First-principles data

r2SCAN run on orthorhombic BNTi2 (space group #63) finished: formation energy = -1.4 eV/atom